DFT results

Crystal & Symmetry & Case & Functional & Result \\
\hline
V5Ir & Cmmm & at 2 GPa & DFT (r2SCAN) & longest Ir bond length in the first coordination shell 2.603 Å; (V − V0)/V0 -0.840 % \\
C4H20Cl6Ir2O6 & P-1 & at 2 GPa & HSE06+D3 & longest Ir bond length in the first coordination shell 2.614 Å; (V − V0)/V0 -8.667 % \\
NiIr2Se4 & C2/m & -0.8% uniaxial strain along [001] & DFT (r2SCAN) & longest Ir bond length in the first coordination shell 2.786 Å \\
CuIrMoW & Pmm2 & at 10 GPa & DFT (r2SCAN) & longest Ir bond length in the first coordination shell 2.807 Å; (V − V0)/V0 -3.169 % \\
IrBaK₂O₅ & Immm & at 4 GPa & DFT (r2SCAN) & longest Ir bond length in the first coordination shell 1.940 Å; (V − V0)/V0 -4.510 % \\
IrCo6Ni5 & Cmmm & - & DFT (r2SCAN) & longest Ir bond length in the first coordination shell 2.568 Å \\
W4Ir2PtAg & Pmm2 & +1% biaxial strain in the (001) plane & DFT (r2SCAN) & longest Ir bond length in the first coordination shell 2.840 Å; strain perpendicular to the (001) plane -0.705 % \\
Co3Ir2Si5 & C2/m & -0.8% uniaxial strain along [100] & DFT (r2SCAN) & longest Ir bond length in the first coordination shell 2.822 Å; average strain perpendicular to the loading direction 0.329 % \\
Co2Ag2Ir3 & Cm & -1.6% biaxial strain in the (001) plane & DFT (PBEsol) & longest Ir bond length in the first coordination shell 3.232 Å; strain perpendicular to the (001) plane 1.794 % \\
Al₃Ir₇ & C2/m & -1% biaxial strain in the (010) plane & DFT (r2SCAN) & longest Ir bond length in the first coordination shell 3.033 Å; strain perpendicular to the (010) plane 0.937 % \\
IrCoNb₂ & Pmn2₁ & -4.5% biaxial strain in the (010) plane & DFT (r2SCAN) & longest Ir bond length in the first coordination shell 4.019 Å; strain perpendicular to the (010) plane 10.95 % \\
ZrTiIr & Imma & - & DFT (r2SCAN) & longest Ir bond length in the first coordination shell 3.165 Å \\
Fe3Ir3Co8 & Cmmm & -3% uniaxial strain along [010] & DFT (PBEsol) & longest Ir bond length in the first coordination shell 2.602 Å; average strain perpendicular to the loading direction 1.004 % \\
MnP-type IrSi & Pnma & +3% uniaxial strain along [010] & DFT (r2SCAN) & longest Ir bond length in the first coordination shell 2.575 Å; average strain perpendicular to the loading direction -0.971 % \\
IrPtRh4Ni2Al8 & Imm2 & - & DFT (r2SCAN) & longest Ir bond length in the first coordination shell 2.994 Å \\